Within AM05, Cd2ZnS2Se (space group P3m1) (at 6 GPa) is found to have a theoretical electronic band gap of 0.80 eV. Within HSE06 hybrid DFT, NiO2 (space group I41/amd) is found to have a theoretical electronic band gap of 0.00 eV. In4NAs3 (space group P3m1) was studied in M06-SX, where its theoretical electronic band gap equals 0.00 eV. PtAgCuAl (space group Pmmm) (+2.25% shear strain between [010] and [100]) was studied in rev-vdW-DF2, where its theoretical electronic band gap equals 0.00 eV. Within HISS, 1T-Sc2CCl2 (space group P-3m1) is found to have a theoretical electronic band gap of 2.03 eV. Within r2SCAN meta-GGA, Ca4MgCdP2As2 (space group Cm) (ε_biax = +0.5% in the (001) plane) is found to have a theoretical electronic band gap of 1.66 eV. HfTaCoSi2 (space group I-4m2) was studied in MN12-SX, where its theoretical electronic band gap equals 0.00 eV. Within WC, Zr4HfCrN6 (space group C2/m) is found to have a theoretical electronic band gap of 0.00 eV.